Calculated properties

With HSE06 on r²SCAN geometries, we obtain for a Zn atom (neighbours O at 1.91, 2.03 and 2.13 Å; H at 1.63 Å; nearest metal Zn at 2.93 Å; 1.63 Å from the defect) at interstitial H (charge -1; as H on metal; nearest metals Zn at 1.6 Å, Zn at 2.0 Å, Zn at 2.5 Å, Zn at 2.7 Å and Zn at 3.1 Å) in amorphous In-Ga-Zn oxide (In:Ga:Zn = 1:1:4) (remark: such values missed their lab check; a learned potential made the glass; usually not the lowest form at this charge) an electric quadrupole interaction constant C_Q(⁶⁷Zn) of -27.7 MHz and a quadrupole asymmetry parameter η of 0.28.

With HSE06 on r²SCAN geometries, we obtain for a Zn atom (bonded to 4 O; 2.51 Å from the defect) at interstitial H (charge +1; as a hydroxyl; nearest metals Ga at 2.5 Å, Zn at 2.5 Å, Zn at 2.5 Å, Zn at 2.6 Å and Ga at 3.0 Å) in InGaZnO4 (amorphous) (remark: such values missed their lab check; a learned potential made the glass) an electric quadrupole interaction constant C_Q(⁶⁷Zn) of 23.2 MHz.